The reaction O-WCl4* + H2O2 → O-WCl3(OOH)* + HCl (co-reactant's ligand exchange; following O-H* + WCl5 → O-WCl4* + HCl; the grafted W is bonded to one O and one OH of the surface) on α-cristobalite SiO<sub>2</sub>(101) with 4.9 single Si-OH groups per nm² (1.63 nm² cell) was studied in r2SCAN+rVV10 (remark: this method missed its lab check on barriers; a lower path may exist; the saddle may be that of another motion), where its activation barrier (from the adsorbed state) equals 1.12 eV, its transition-state energy (relative to the separated reactants) equals -0.15 eV, its reverse barrier (from an intermediate) equals 0.24 eV and its overall barrier (largest rise from any state to a later one, desorption included) equals 1.21 eV.